Computed values

B2 AlNi (Pm-3m, No. 221), pressure: 4.5 GPa; r²SCAN+rVV10; density of states within about 0.2 eV of the Fermi level: 0.392 states/eV per atom; mean Fermi velocity: 7.270 10⁵ m/s
nisbite (NiSb2), +2.4% biaxial strain parallel to (001), zero out-of-plane strain; SCAN; density of states within about 0.2 eV of the Fermi level: 0.447 states/eV per atom
VSeTe (P-6m2, No. 187); DFT-LDA; density of states within about 0.2 eV of the Fermi level: 0.784 states/eV per atom; spin polarisation near the Fermi level: -22.41 %; largest spin moment on one atom: 0.659 μB
CdI2-type TiTe2; r²SCAN+D3(BJ); density of states within about 0.2 eV of the Fermi level: 0.418 states/eV per atom; mean Fermi velocity: 4.054 10⁵ m/s